Calculated properties

CoSi(BO3)2 (R-3), double counting: following, kelvin: 600 | PBEsol+DMFT at 600 K | average long-lived magnetic moment of the Co atoms from DMFT: 2.9 μ_B